Compound, Symmetry, Method, Highest phonon frequency at q = 0 for the cell used in the calculation [1/cm]
tetragonal Cs4TlI5, I4, r2SCAN, 71.90